DFT results

3C-SiC, Fe(C), charge +3, 3 unpaired electrons, Fe relaxed off the site, like an interstitial beside a vacancy, no free-carrier scattering; PBEsol (partly with r²SCAN force constants) + T-matrix and Boltzmann transport (remark: the same calculation in r2SCAN missed its lab check on dopants that give free carriers; the defect's scattering is probably a little low; leaves out scattering by the defect's spin or reorientation; may not be converged in the phonon mesh; from a small supercell, whose images affect the defect strongly); threshold defect concentration (lowering the lattice thermal conductivity at 300 K by 10%): 1.9e+18 cm⁻³; threshold defect concentration (lowering the lattice thermal conductivity at 300 K by 50%): 3.2e+19 cm⁻³